formula  symmetry  method  result  experiment
Zr3NiO  #63  DFT-r2SCAN  a-axis resistivity at room temperature 50 uOhm cm; ρ (I ∥ b) at room temperature 88 uOhm cm; electrical resistivity along the c axis at room temperature 79 uOhm cm  -
W3Mo  #139  DFT-r2SCAN  a-axis resistivity at room temperature 5.5 uOhm cm; electrical resistivity along the c axis at room temperature 5.5 uOhm cm  -
tetragonal MoB  -  DFT-r2SCAN  a-axis resistivity at room temperature 12 uOhm cm; electrical resistivity along the c axis at room temperature 17 uOhm cm  resistivity 45 μΩ cm (α, 298 K), resistivity 45 μΩ cm (α, tetragonal)
Mn2Ga2Si  #164  DFT-PBEsol  a-axis resistivity at room temperature 36 uOhm cm; electrical resistivity along the c axis at room temperature 39 uOhm cm  -